DFT results

Calculations on the (010) Mg2Cd3S2Se3 surface [Cm] (8.4 Å thin film) with HSE06 yield a surface energy σ of 0.4 J m-2.

Calculations on the (010) La6SbTe3S2 surface [C2/m] (13.0 Å thin film) with PBEsol yield a surface energy σ of 0.9 J m-2.

Calculations on the (010) W4Mo2C3 surface [Cm] (18.0 Å thin film) with HSE06 (remark: doubtful: it includes the strain energy of another functional's geometry) yield a surface energy σ of 3.4 J m-2.

Calculations on the (10-11) PtCu6 surface [R-3m] (3.5 Å thin film) with HSE06 (remark: doubtful: it includes the strain energy of another functional's geometry) yield a surface energy σ of 1.4 J m-2.

Calculations on the (010) ordered Cd0.5Zn0.5S surface [Cm] (7.9 Å thin film) with HISS (remark: doubtful: it includes the strain energy of another functional's geometry) yield a surface energy σ of 0.5 J m-2.

Calculations on the (001) IrCo8 surface [I4/mmm] (7.0 Å thin film) with PBEsol yield a surface energy σ of 2.9 J m-2.

With HSE06, we obtain for the (11-20) NbTi2C3 surface [P-3m1] (9.2 Å thin film) (remark: doubtful: it includes the strain energy of another functional's geometry) a surface energy σ of 3.9 J m-2.

With r2SCAN+D3(BJ)-ATM, we obtain for the (100) surface of NbPd8 [I4/mmm] (16.5 Å film) (remark: doubtful: it includes the strain energy of another functional's geometry) a surface energy σ of 2.2 J m-2.